Simulation summary

fluorinated rutile GeO2(110), with 5.6 terminal F and 5.6 bridging F per nm², recoil ejection of Ge from the surface, kick along the outward normal to the Ge atom, which has 4 Ge-O and 2 Ge-F bonds to the surface and lies 1.96 Å below the highest atom, 1.07 nm² cell at 0 K, one trajectory after a recoil of 17.16 eV, the departing fragment being the kicked atoms with any ligands that hung on them, less any that have broken away / r2SCAN molecular dynamics / kinetic energy of the departing fragment along the surface normal at t = 8.17 fs: 13.98 eV / kinetic energy of the departing fragment along the surface normal at t = 18.05 fs: 8.22 eV / kinetic energy of the departing fragment along the surface normal at t = 30.18 fs: 5.53 eV / kinetic energy of the departing fragment along the surface normal at t = 42.24 fs: 4.56 eV / kinetic energy of the departing fragment along the surface normal at t = 58.76 fs: 3.41 eV / kinetic energy of the departing fragment along the surface normal at t = 76.75 fs: 2.73 eV
rearranged form of amorphous HfO2 with F, then modified (added HF: 1.7 per nm²), recoil ejection of HfF from the surface, single-trajectory MD, 12.23 eV recoil of the whole HfF group along the outward surface normal, 4 Hf-F and 1 Hf-O bonds to the surface, Hf 1.84 Å below the highest atom, 1.19 nm² cell, 0 K, departing fragment including ligands taken along by the kicked atoms and excluding any that broke off / r2SCAN molecular dynamics (remark: may be off, as the trajectory didn't conserve energy well; a learned potential made the glass) / kinetic energy of the departing fragment along the surface normal at t = 16.3 fs: 10.09 eV / kinetic energy of the departing fragment along the surface normal at t = 32.8 fs: 6.38 eV / kinetic energy of the departing fragment along the surface normal at t = 56.8 fs: 2.85 eV / kinetic energy of the departing fragment along the surface normal at t = 92.8 fs: 1.76 eV / kinetic energy of the departing fragment along the surface normal at t = 127.3 fs: 2.81 eV / kinetic energy of the departing fragment along the surface normal at t = 157.3 fs: 2.78 eV
initially bare α-quartz SiO2(0001), closed by siloxane bridges, then modified (added HF: 4.9 per nm²), recoil ejection of SiF2 from the surface, kick along the outward normal to the group SiF2 as a whole, which has 2 Si-O bonds to the surface and whose Si lies 1.34 Å below the highest atom, 1.44 nm² cell at 0 K, one trajectory after a recoil of 17.77 eV, the departing fragment being the kicked atoms with any ligands that hung on them, less any that have broken away / r2SCAN molecular dynamics (remark: may be off, as the trajectory didn't conserve energy well) / kinetic energy of the departing fragment along the surface normal at t = 7.51 fs: 15.09 eV / kinetic energy of the departing fragment along the surface normal at t = 16.42 fs: 10.15 eV / kinetic energy of the departing fragment along the surface normal at t = 25.98 fs: 5.81 eV / kinetic energy of the departing fragment along the surface normal at t = 42.45 fs: 1.60 eV / kinetic energy of the departing fragment along the surface normal at t = 78.45 fs: 0.32 eV / kinetic energy of the departing fragment along the surface normal at t = 153.45 fs: 0.16 eV
Si0.5Ge0.5(100)(2×1) with one H at each end of every dimer, after taking up 4.9 × 10¹⁴ HF/cm², recoil ejection of SiF3 from the surface, kick along the outward normal to the group SiF3 as a whole, which has 1 Si-Ge bond to the surface and whose Si lies 1.44 Å below the highest atom, 1.22 nm² cell at 0 K, one trajectory after a recoil of 4.797 eV, the departing fragment being the kicked atoms with any ligands that hung on them, less any that have broken away / r2SCAN molecular dynamics (remark: may be off, as the trajectory didn't conserve energy well) / kinetic energy of the departing fragment along the surface normal at t = 170.8 fs: 0.44 eV / kinetic energy of the departing fragment along the surface normal at t = 227.8 fs: 0.15 eV
fluorinated monoclinic ZrO2(-111), with 18.0 F per nm², recoil ejection of ZrF from the surface, kick along the outward normal to the group ZrF as a whole with ligands that it shared with its neighbours, which has 3 Zr-O, 3 Zr-F and 1 F-Zr bonds to the surface and whose Zr lies 2.30 Å below the highest atom, 1.33 nm² cell at 0 K, one trajectory after a recoil of 17.5 eV, the departing fragment being the kicked atoms with any ligands that hung on them, less any that have broken away / r2SCAN molecular dynamics (remark: may be off, as the trajectory didn't conserve energy well) / kinetic energy of the departing fragment along the surface normal at t = 9.58 fs: 15.61 eV / kinetic energy of the departing fragment along the surface normal at t = 20.17 fs: 12.94 eV / kinetic energy of the departing fragment along the surface normal at t = 31.73 fs: 10.61 eV / kinetic energy of the departing fragment along the surface normal at t = 43.32 fs: 8.57 eV / kinetic energy of the departing fragment along the surface normal at t = 56.1 fs: 6.49 eV / kinetic energy of the departing fragment along the surface normal at t = 73.77 fs: 3.91 eV